DFT results

Q: What does LDA give for Y4S5O (space group P21212, No. 18)?
A: The hole conductivity effective mass (directional harmonic mean) is 1.034 m_0.

Task: estimate the PBE+D4 result for Cd3ZnS2Te2 (space group Cmm2, No. 35).
Answer: hole conductivity effective mass (directional harmonic mean) 0.184 m_0

Task: estimate the PBE result for a 2D sheet of Sn2GeSe6 (space group P-31m, No. 162) (1 monolayer).
Answer: hole conductivity effective mass (directional harmonic mean) 0.331 m_0

Q: What does PBE+SOC give for In2GaAlN4 (space group Cm, No. 8)?
A: The hole conductivity effective mass (directional harmonic mean) is 0.325 m_0.

Q: What does PBE give for In2Ga3P5 (space group Cm)?
A: The hole conductivity effective mass (directional harmonic mean) is 0.169 m_0.

Q: What does PBE+U give for InCr3O4Cl4 (space group Fmm2)?
A: The hole conductivity effective mass (directional harmonic mean) is 1.193 m_0 and the max. atomic spin moment m_s is 2.958 μ_B.

Task: estimate the PBE+D3(BJ) result for a 2D sheet of WMoS2Se2 (space group Cm, No. 8) (2 monolayers).
Answer: hole conductivity effective mass (directional harmonic mean) 1.119 m_0

Q: What does LDA give for Cs3Rb3Cl3IBr2 (space group Cmm2, No. 35) (remark: doubtful)?
A: The hole conductivity effective mass (directional harmonic mean) is 1.330 m_0.